{"compound": "AuZn₅", "space_group": "P6̄2m", "system": "at 5 GPa", "method": "GGA-PBEsol", "lowest optical phonon frequency at Γ (imaginary shown as negative) [cm-1]": 97.05}